Calculated properties

Formula	Space group	Functional	Remark	Highest zone-center phonon [cm⁻¹]
Bi₂CaO₆	#162	PET-OMat-S (machine-learned potential)	without LO-TO splitting	550